DFT results

Calculations on the band of the rock of CH3 bonded to Si (18 modes per cell) on Si(111) slab bearing a single chemisorbed CH₃ on every top-layer atom (lateral cell size 1.2 nm²) with GGA-PBEsol (remark: not checked against measurements) yield an infrared intensity per cell for polarization perpendicular to the surface of 0.0 km/mol. Calculations on Pca2₁ ZrO₂ with 12.5% Gd on cation sites, compensated by vacancies on 3.12% of O sites (fully relaxed, single Zr₂₈Gd₄O₆₂ SQS) with GGA-PBEsol (remark: not checked against measurements; a more distorted form of the stress-free polar phase is lower) yield a cell parameter a of 5.279 Å, a b lattice parameter of 5.099 Å and a c-axis length of 5.152 Å. Calculations on the intermediate in the aqueous cleavage of the Si-Cl bond of Si(OH)3-Cl by water (3 further explicit waters, in pure water, associative path; at this point: adduct) with ωB97M-V/SMD//B3LYP-D4 yield a Wiberg bond order (WBO) of the silicon–chlorine bond to the leaving group of 0.47, an IAO charge on the central Si atom of 1.81 e and a q_IAO(leaving Cl) of -0.62 e. Calculations on an O atom (bonded to 1 In and 2 Ga; 3.41 Å from the defect) at an O vacancy holding two H (charge +2; as one H on metal and a hydroxyl; the missing O was bonded to 3 Ga; nearest metals Ga at 2.0 Å, Ga at 2.2 Å, Ga at 2.6 Å, Ga at 3.2 Å and Ga at 3.4 Å) in amorphous indium gallium oxide with an atomic In:Ga ratio of 1:5 with HSE06 on r²SCAN geometries (remark: such values missed their lab check; a learned potential made the glass) yield a ¹⁷O quadrupolar coupling constant C_Q of 6.15 MHz. With ωB97M-V//ωB97X-D3(BJ), we obtain for gaseous Sb(NMe2)2⁺ (cation of: bis(dimethylamido)antimony) a ground state multiplicity M of 1. Calculations on [BF(OH)₃]⁻ in aqueous solution (tetrahedral configuration, multiplicity 1) with ωB97M-V/SMD//B3LYP-D4 with no outer waters yield an intrinsic atomic orbital (IAO) charge of the B atom of 0.96 e, an IAO charge on the F ligand of -0.58 e, an average IAO charge per hydroxide ligand of -0.46 e and a most positive IAO partial charge among the hydrogen atoms of 0.389 e. Calculations on the reaction Ru(PhEt)(Et-chd) → RuC8H12* + C8H10* (Ru(PhEt)(Et-chd) = (1-ethyl-1,4-cyclohexadiene)(ethylbenzene)ruthenium) on a-Ta₂O₅ with a surface OH coverage of 4.7 per nm² (lateral cell area: 1.27 nm²) with HSE06-D3(BJ)//r²SCAN+rVV10 (remark: not checked against measurements; one patch of a glass that a learned potential made; the slab has a lower form) yield an annealed-surface reaction energy, separated reactants to adsorbed products of -0.54 eV. With PBE0-D3(BJ)//ωB97X-D3(BJ), we obtain for gas-phase NH₂⁺ formation via e⁻ + SiH(NH₂)₂ → SiH(NH₂) + NH₂⁺ + 2e⁻ (remark: not checked against measurements) a reaction threshold energy from thermochemistry at 0 K of 13.96 eV. Calculations on the reaction O-H* + Mo(NtBu)2(NMe2)2 → O-Mo(NtBu)(NHtBu)(NMe2)2* (Mo(NtBu)2(NMe2)2 = bis(tert-butylimido)bis(dimethylamido)molybdenum) on SiOCH, modeled as methylated amorphous SiO₂ with 2.8 Si-CH₃ and 1.4 OH per nm² (lateral cell area: 1.45 nm²) with r²SCAN+rVV10 (remark: one patch of a glass that a learned potential made; the slab may have a lower form) yield a H–N separation at the saddle point for the bond that forms of 1.12 Å, a Mo–O separation at the saddle point for the bond that forms of 2.91 Å, an O–H separation at the saddle point for the bond that breaks of 1.41 Å and a TS imaginary frequency (lower bound) of 70 1/cm. With r2SCAN meta-GGA, we obtain for a Zn atom (bonded to 4 O at 1.92 to 2.15 Å) in InGaZnO₄ in the amorphous state (melt-quench model no. 1, without defects) (remark: such values missed their lab check; a learned potential made the glass; the sign means little, as η is near 1) a zinc-67 quadrupolar coupling C_Q of 26.4 MHz and an asymmetry parameter η of the electric field gradient tensor of 0.90. With ωB97M-V/SMD//B3LYP-D4, we obtain for the second intermediate in the aqueous cleavage of the Ti-N bond of Ti(NH2)3-NHTi(NH2)3 (a cluster model of a nitrogen-rich nitride of Ti) by H2O2 (keeping its O-O bond) (3 further explicit waters, etchant at 1 mol/L, a path on which the metal first binds the new group; at this point: with the bond whole and a new group other than water on the metal) a Wiberg bond order (WBO) of the titanium–nitrogen bond to the leaving group of 0.53, an IAO charge on the central Ti atom of 1.32 e and a q_IAO(leaving N) of -0.93 e. With ωB97M-V/SMD//B3LYP-D4 with no outer waters, we obtain for the aqueous conversion of [Ta(C3H7NO2)(OH)5] (octahedral, singlet, ligand bound by 1 carboxyl O, protonated at amine N) to [Ta(C3H6NO2)(OH)4] (octahedral, singlet, ligand bound by 1 amine N and 1 carboxyl O) (balanced by liquid water; ligand, in any protonation state: β-alaninate) (remark: not checked against measurements) a standard Gibbs energy change (ΔG°, 25 °C) of -9.6 kJ mol⁻¹.